gas-phase reaction Al(N(CH3)2)(C2H5)2 → AlH(C2H5)2 + CH3NCH2 by ωB97M(2)//PBE0-D3(BJ) (remark: not checked against measurements) => reaction enthalpy at 298 K 185.8 kJ/mol
the gas-phase reaction AlI3 → AlI2 + I by RPBE//PBE0-D3(BJ) (remark: not checked against measurements) => reaction enthalpy at 298 K 278.2 kJ/mol